First-principles data

With harmonic phonons in HSE06 (as a correction to r2SCAN's), we obtain for CsCuS4Si (I4/mcm) (element: Cu) a HSE06 rms displacement of Cu along one axis at 0 K of 0.0512 Å and a HSE06 rms displacement of Cu along one axis at 298 K of 0.172 Å. With harmonic phonons in HSE06 (as a correction to r2SCAN's), we obtain for delafossite copper scandium oxide (R-3m) (element: Cu) a HSE06 rms displacement of Cu along one axis at 0 K of 0.0486 Å and a HSE06 rms displacement of Cu along one axis at 298 K of 0.104 Å.